First-principles data

At the r²SCAN ΔSCF on HSE06 geometries level, a Ge atom (bonded to 4 Si at 2.38 to 2.40 Å; 2.6 Å from the defect's centre; 7.7 Å into the Si0.5Ge0.5 from the other interface) at interstitial H (charge -1; 7.5 Å into the Si0.5Ge0.5 from the interface) in a stack of pseudomorphic Si0.5Ge0.5/Si(001) (remark: atoms' shifts narrowly missed their lab check; one small model of the interface) shows a defect-induced shift in the Ge 2p binding energy of the same atom of -0.31 eV.
At the PBEsol ΔSCF on HSE06 geometries level, a Ge atom (bonded to 1 H at 1.51 Å and 3 O at 1.73 to 1.77 Å; 3.7 Å into the amorphous GeO2 from the interface) in a stack of GeO2/Ge(001) stack (remark: atoms' shifts narrowly missed their lab check; one small model of the interface; includes this model's interface dipole) shows a ΔE_B(Ge 2p) referenced to the average line position inside the germanium of 1.77 eV, an initial-state shift ΔE_B of the Ge 2p level relative to its mean in the interior of the germanium of -0.15 eV and a final-state (relaxation) component of the Ge 2p chemical shift referenced to the mean peak position inside the germanium of 1.92 eV.
According to HSE06 ΔSCF on r²SCAN geometries, Ge on Al's site next to Y on Al's site in alpha-Al2O3 (R-3c) (charge +1, atom: Ge with 6 O at 1.87 to 1.94 Å, part of the defect) (remark: such values missed their lab check) has a Ge 2p binding energy minus that of germanium substituting for aluminum in charge state +1 of -0.18 eV.
According to r²SCAN ΔSCF on HSE06 geometries, a Ge atom (bonded to 2 Si at 2.40 to 2.45 Å and 1 Ge at 2.48 Å; 0.0 Å from the defect's centre; 1.0 Å into the Si0.75Ge0.25 from the interface) at a Ge dangling bond (backed by two Si and one Ge) (charge -1; 1.0 Å into the Si0.75Ge0.25 from the interface) in a stack of SiO2 on relaxed Si0.75Ge0.25(001) (remark: atoms' shifts narrowly missed their lab check; one small model of the interface; the alloy is an ordered stand-in) has a Ge 2p binding energy shift referenced to the average in the interior of defect-free Si0.75Ge0.25 of -1.49 eV.
At the HSE06 ΔSCF on r²SCAN geometries level, a complex of a substitutional Ge impurity at the La site and a substitutional Ge impurity at the La site in hexagonal lanthanum oxide (charge 0, atom: Ge with 4 O at 1.76 to 1.82 Å, part of the defect) (remark: such values missed their lab check) shows a Ge 2p binding energy minus that of germanium substituting for lanthanum in charge state +1 of -0.20 eV.
At the PBEsol ΔSCF on r²SCAN geometries level, P on Ge's site next to Sb on Ge's site in diamond-cubic Ge (Fd-3m) (at the measured lattice, charge 0, atom: Ge with 1 P at 2.34 Å and 3 Ge at 2.45 to 2.46 Å, 2.3 Å from the defect) (remark: such values missed their lab check; one k-point can split like atoms by about 0.3 eV) shows a Ge 2p core-level shift relative to the perfect crystal of 0.10 eV.